Computed values

monoclinic AgAlGe2O6 (C2/c), electrons in the conduction band | r2SCAN + SOC | Seebeck coefficient at 900 K (doping 1e+18 per cm³): -524 μV/K | Seebeck coefficient at 900 K (doping 1e+19 per cm³): -327 μV/K | Seebeck coefficient at 900 K (doping 1e+20 per cm³): -147 μV/K